Simulation summary

| Crystal | Symmetry | System | Theory | Remark | me* [m_e] |
|---|---|---|---|---|---|
| Rb2InGaSe4 | I-42m | - | DFT (LDA) | doubtful | 0.21 |
| Al2ZnO4 spinel | Fd-3m, no. 227 | -3% (001) biaxial strain | GLLB-SC | - | 0.40 |